Computed values

the aqueous conversion of C3H3O4⁻ (singlet, closed by a hydrogen bond from an acidic OH to another of its oxygens, protonated at carboxyl O) to C3H3O4⁻ (singlet, protonated at carboxyl O), ligand, in any protonation state: malonate by LC-ωPBE-D3(BJ)/SMD//B3LYP-D4 with no outer waters (remark: not checked against measurements) => standard free energy change ΔG° at 25 °C 27.3 kJ mol⁻¹
gaseous Mo(NtBu)2, name: bis(tert-butylimido)molybdenum by B2GP-PLYP-D3(BJ)//ωB97X-D3(BJ) (remark: not checked against measurements; a ground state's spin is unsure; spin-contaminated) => IP_ad 6.45 eV, vertical electron affinity (VEA) 0.87 eV
gas-phase dissociative ionization e⁻ + GaMe3(NH3) → GaMe2(NH3)⁺ + CH3 + 2 e⁻ by ωB97M-V//ωB97X-D3(BJ) (remark: not checked against measurements) => thermodynamic threshold energy at 0 K 8.23 eV
gas-phase reaction [AlH2(OEt)]2 → 2 AlH2(OEt) by a collision-limit estimate on PBE0-D3(BJ) (remark: not checked against measurements) => upper-bound log10 k(p→∞) at 200 °C, with k in s⁻¹ -7.3, upper-bound log10 k(p→∞) at 300 °C, with k in s⁻¹ -2.5, upper-bound log10 k(p→∞) at 400 °C, with k in s⁻¹ 0.8